DFT results

When the band of the rock of CH3 bonded to In (the lower in wavenumber of 2 such; 2 modes per cell) at the reacting site after the step Hf-O-H* + InMe3 → Hf-O-InMe2* + CH4 (earlier: HfCl4 binds at O-H and loses Cl as HCl, then H2O replaces the grafted group's Cl with OH, releasing HCl (three times)) on α-cristobalite SiO$_2$(101) slab bearing 4.9 single silanols (≡Si-OH) per square nanometer of surface (1.6 nm² cell) is calculated with rev-vdW-DF2 (remark: such values missed their lab check in r2SCAN+rVV10; the product may have lower forms; less sure, as it couples to atoms that were held), the harmonic wavenumber (intensity-weighted mean) is 684 cm-1.
We ran PBEsol at r2SCAN's lattice on the $\mathrm{Sr_{Hf}}$-$\mathrm{H_{i}}$ associate in ferroelectric orthorhombic hafnia (charge -1, C1 symmetry, local vibrational mode: the 2nd highest of 3, a bend or wag of H across its bond to O) (remark: the structure may be metastable in r2SCAN) and found that its harmonic wavenumber is 928 cm-1.